Simulation summary

At the r²SCAN level, WO₃ (tungsten(VI) oxide) [P-42₁m, no. 113] (-2.4% uniaxial strain along [001], other dimensions held) shows a mean distance to the closest neighbouring atom of 1.800 Å, a shortest center-to-vertex distance in the W coordination polyhedron of 1.796 Å and a d_max from W to its first coordination shell of 2.020 Å.
At the HSE06 level, Ga₂AlN₃ [P3m1, no. 156] (+2% biaxial strain in the (0001) plane, other dimensions held) shows a mean distance to the closest neighbouring atom of 1.940 Å, a shortest center-to-vertex distance in the Al coordination polyhedron of 1.905 Å and a d_max from Al to its first coordination shell of 1.942 Å.